crystal; space group; case; theory; remark; result
CoZr31N32; Pm-3m; -; DFT-r2SCAN; the magnetic order is undecided; net spin moment 0.04 μB per atom
(11-20) gamma-molybdenum monocarbide surface; -; -; DFT-r2SCAN; -; surface energy 3.57 J m-2
monoclinic Rb7Na4PbCe4F24; P2; -; r2SCAN+U; -; volume per atom 18.4 Å^3/atom
cubic Fe7Co; Im-3m; -; DFT-r2SCAN; -; net spin moment 2.52 μB per atom
cubic EuPd3B; Pm-3m; -; DFT-PBEsol; -; net spin moment 0.00 μB per atom
(001) orthorhombic SrPrCuSe3 surface; Pnma; -; DFT-r2SCAN; -; surface energy 0.56 J m-2
aluminate sodalite Ca4Al6O12Te; -; -; DFT-r2SCAN; -; volume per atom 16.7 Å^3/atom
orthorhombic Ca3Al2Ge2; Immm; -; DFT-r2SCAN; -; volume per atom 24.8 Å^3/atom
hexagonal LiTaO2; P6_3/mmc; ion: Li, by: interstitial, directions: 1; a search for hops corrected in HSE06 (with a learned potential, which alone relaxed some or all structures); -; lithium interstitial migration energy along the most favorable pathway (HSE06) 0.141 eV
(110) orthorhombic Ba2ZnSe3 surface; Pnma; -; r2SCAN+rVV10; -; surface energy 0.63 J m-2
(201) monoclinic CaPt3Si2 surface; C2/m; -; DFT-r2SCAN; -; work function Φ 3.63 eV
tetragonal ErZnAsSe; P4/nmm; -; DFT-HSE06; 4f levels left out; theoretical E_g 0.00 eV